At the DFT (r2SCAN) level, O at a vacancy trap site in Zr [P63/mmc, #194] (O adjacent to 5 Zr) shows a shortest O-Zr distance of 2.20 Å, a distance of O from the nearest ideal Zr site (an occupied one) of 2.17 Å and a distance of O from the nearest vacated Zr site of 2.4 Å.